Calculated properties

At the HSE06 level, ScBiK2Te4 [P2/m, monoclinic] shows a calculated minimum direct energy gap of 2.17 eV, a calculated E_gap with SO coupling of 1.39 eV and a calculated SOC-corrected minimum direct gap of 1.39 eV. According to r²SCAN, MgCa2Si2 [P4/mbm, tetragonal] has an ε2^inter(3 eV) of 14 and an ε2^inter(5 eV) of 5.4. According to r²SCAN, Zn3TeO6 [P21/c] has a DOS effective mass md* of the conduction band of 0.26 m_e, a NC (300 K) of 3.2e+18 per cm³, a splitting between the lowest and second-lowest conduction bands of 2.36 eV, a hole effective mass mh* of 4.1 m_e, a hole DOS effective mass of 3.9 m_e and a valence band effective density of states Nv at room temperature of 1.9e+20 per cm³. According to r²SCAN, double perovskite WCa3O6 has an average Bader volume per Ca atom of 11.6 Å^3, an average Bader volume per W atom of 8.5 Å^3 and an average Bader volume per O atom of 14.2 Å^3.